According to evGW0 from r²SCAN, zinc-blende MgS has a smallest direct gap from eigenvalue self-consistent GW0 of 5.82 eV. According to evGW0 from PBE, ZnBaOTe in R3m, #160 has a smallest direct gap from eigenvalue self-consistent GW0 of 3.41 eV.